First-principles data

Formula & Space group & Functional & Seebeck coeff. (intrinsic, 3rd most conductive direction, 300 K) [μV K⁻¹] & Seebeck coeff. (intrinsic, 3rd most conductive direction, 600 K) [μV K⁻¹] & Seebeck coeff. (intrinsic, 3rd most conductive direction, 900 K) [μV K⁻¹] \\
\hline
AuAgTeSe3 & P21/m, monoclinic & HSE06 with spin–orbit coupling & 49 & 66 & 71 \\